{"compound": "S-substituted Si site at the tetragonal MoSi₂(110)–β-Si₃N₄(0001) coincidence-lattice interface", "system": "substituting for Si 1.0 Å from the interface plane, one solute atom per 0.53 nm², matched at 3:1 surface cells, rotated by 29.9°, Si3N4 strained by 3.1% and 2.8%", "method": "r2SCAN", "remark": "not checked against measurements; an idealized interface, with no sites tried inside the Si3N4", "E_seg relative to a substitutional site in bulk MoSi₂ (negative if bound) [eV]": -1.45}
{"compound": "Cl atom replacing Mo at the coincident-lattice interface between tetragonal MoSi₂(110) and the (0001) face of Ru", "system": "one solute atom per 1.24 nm², matched at 7:19 surface cells, rotated by 4.2°, Ru strained by 1.6% and 1.3%", "method": "RPBE", "remark": "not checked against measurements; an idealized interface, with no sites tried inside the Ru", "lowest segregation energy, referenced to a substitutional site in bulk MoSi₂ (negative values favour segregation) [eV]": -2.83}
{"compound": "W_Mo substitutional defect at the coincidence-site interface of tetragonal-phase MoSi₂(110) and Ti-terminated TiN(111)", "system": "substituting on the most open Mo site, one solute atom per 0.71 nm², matched at 4:9 surface cells, rotated by 0.1°, TiN strained by 0.9% and 0.6%", "method": "r2SCAN", "remark": "not checked against measurements; an idealized interface, with no sites tried inside the TiN", "E_seg relative to a substitutional site in bulk MoSi₂ (negative if bound) [eV]": 0.10}
{"compound": "Si-site Mn at the symmetric tilt grain boundary with (114) boundary plane and [11̄0] tilt axis in C11b MoSi₂", "system": "substituting on the most open Si site, one solute atom per 0.81 nm²", "method": "r2SCAN", "remark": "not checked against measurements", "E_seg relative to a substitutional site in bulk MoSi₂ (negative if bound) [eV]": -0.86}